DFT results

Formula  Case  Method  Remark  Result
H-passivated In0.25Ga0.75N(0001)  reaction Mg(C5H5)2(g) + H* → MgC5H5* + C5H6(g) (exchange with a surface group; the molecule's C atom bonds to the surface group's H atom, and the rest of the molecule stays on the surface) at a surface Ga atom, 0.75 ML H coverage, 1.11 nm² surface cell  r²SCAN+rVV10  one random arrangement of the alloy  zero-point correction to the activation barrier (from an intermediate) -0.08 eV; zero-point vibrational energy (ZPVE) correction to the TS energy, relative to the separated reactants -0.05 eV; ZPE contribution to the adsorption energy of the precursor state before reaction 0.03 eV; ΔZPE of reaction (separated reactants → separated products) 0.05 eV
Si(110) surface with each topmost Si atom bonded to one H atom  etch step (*Si)(*SiH)2SiH + H2O(g) → (*Si)(*SiH)2Si(OH) + H2(g) (H2O replacing H), 1.25 nm² surface cell  r²SCAN+rVV10  -  ΔE_ZPE, adsorbed reactant to TS -0.06 eV; zero-point vibrational energy (ZPVE) contribution to the transition state energy relative to isolated reactants -0.04 eV; zero-point contribution to the adsorption energy of the reactant 0.02 eV; ΔZPE of reaction (isolated reactants to isolated products) -0.14 eV
adsorbate-free GaAs(110)  reaction P (adatom) + As (top layer) → P (top layer) + As (adatom) (an adatom's exchange into the top layer), 1.35 nm² surface cell  r²SCAN+rVV10  -  ZPE contribution to the activation energy -0.01 eV; zero-point energy correction to the reaction energy 0.01 eV
Mo(110) with a half-monolayer (2×1) array of O adatoms in 3-fold hollow positions  reaction NH3 → NH2* + H* (dissociative adsorption), 1.12 nm² surface cell  r²SCAN+rVV10  -  change in activation energy on including ZPE, with the adsorbed state as the initial state -0.18 eV; zero-point vibrational energy (ZPVE) correction to the TS energy, relative to the separated reactants -0.05 eV; ZPE contribution to the adsorption energy of the precursor state before reaction 0.12 eV; zero-point correction to ΔE_rxn, from the separated reactants to the product 0.09 eV
Pt (111) surface, no adsorbates  etch step CHF3(g) → CHF2 (on 1 Pt) + F (on 1 Pt) (CHF3 breaking its C-F bond), 1.07 nm² surface cell  r²SCAN+rVV10  its electronic state is in doubt  ZPE(TS) − ZPE(adsorbed state) -0.10 eV; ZPE correction to E_TS (referenced to separated reactants) -0.10 eV; zero-point energy contribution to the adsorption energy prior to reaction 0 eV; change in zero-point energy from the separated reactants to the product -0.04 eV
clean Si(001)-2×1 with one P atom at the nearest top-layer site of the same type, not bonded to the site  reaction AsH3(g) → AsH2* + H* (dissociative adsorption) at the two atoms of one dimer (bare Si and bare Si), 2.36 nm² surface cell  r²SCAN+rVV10  the adsorbed state is at another site  change in activation energy on including ZPE, with the adsorbed state as the initial state -0.08 eV; ZPE contribution to the adsorption energy of the precursor state before reaction 0.07 eV
H-covered Si(001)-2×1, with one Ga atom just under the site  reaction H* + H* → H2(g) (recombinative desorption) at neighbouring atoms of two dimers in one row (Si-H and Si-H), 2.36 nm² surface cell  r²SCAN+rVV10  -  ZPE contribution to the activation energy -0.12 eV; ZPE correction to the reaction energy, with separated products as the final state -0.13 eV
HfF4(100) plus one HfF4 unit  ligand transfer F* + Al(CH3)3 → CH3* + AlF(CH3)2, which hands CH3 to the added Hf atom (originally bonded to 6 F), 1.52 nm² surface cell  r²SCAN+rVV10  -  ZPE(TS) − ZPE(adsorbed state) -0.04 eV; ZPE correction to E_TS (referenced to separated reactants) 0.01 eV; zero-point energy contribution to the adsorption energy prior to reaction 0.06 eV; ΔZPE of reaction (separated reactants → separated products) -0.01 eV
β-Si3N4 (0001) surface with NH2 and NH densities of 6.0 and 6.0 nm⁻², respectively  reaction N-H* + N-SiH(NMe2)2* → (N)2SiH(NMe2)* + HNMe2 (later ligand exchange; following N-H* + SiH(NMe2)3 → N-SiH(NMe2)2* + HNMe2; the grafted Si is bonded to one NH of the surface), 1.50 nm² surface cell  r²SCAN+rVV10  -  ZPE contribution to the activation energy 0.05 eV
OH-functionalized amorphous InGaZnO4 (6.9 groups/nm²)  reaction O-H* + InCl3 → O-InCl2* + HCl (first ligand exchange), 1.16 nm² supercell  r²SCAN+rVV10  one patch of a glass that a learned potential made  change in zero-point energy from the adsorbed initial state to the transition state -0.11 eV; ZPE contribution to the barrier height measured from the separated reactants -0.07 eV; zero-point vibrational energy (ZPVE) correction to the adsorption energy prior to reaction 0.04 eV; ΔZPE (separated reactants → separated products) -0.12 eV
α-cristobalite SiO2(101) with single silanols (one OH per surface Si) at 4.9 per nm²  reaction O-SiMe3* + WF6 → O-WF5* + SiMe3F (inhibitor's displacement; following O-H* + SiMe3(NMe2) → O-SiMe3* + HNMe2; the grafted Si is bonded to one O of the surface), 1.63 nm² surface cell  r²SCAN+rVV10  -  change in activation energy on including ZPE, with the adsorbed state as the initial state 0.03 eV; zero-point vibrational energy (ZPVE) correction to the TS energy, relative to the separated reactants 0.04 eV; ZPE contribution to the adsorption energy of the precursor state before reaction 0.01 eV; ΔZPE of reaction (separated reactants → separated products) 0.02 eV
NiAl(110) with 1.1 F per nm² on its terrace  etch step *AlF2 + *F → AlF3(g) (the Al is an adatom, and takes F from the terrace), 0.92 nm² surface cell  r²SCAN+rVV10  another form of the site takes a further ligand with no barrier  zero-point-energy contribution to the activation barrier -0.01 eV; ZPE correction to ΔE_r to the separated products 0.00 eV